Computed values

Calculations on one N atom replacing one O atom in a-InGaZnO₄ cooled at a rate of 270 K ps⁻¹ (fourfold-coordinated O site, originally 1.84 Å from Ga, 1.98 and 2.15 Å from two Zn, 2.20 Å from In) with r²SCAN (remark: a learned potential made the glass; not checked against measurements, and a related check on crystals missed; a single hole may be bound too weakly; one site in one model) yield an effective correlation energy U of 0.58 eV.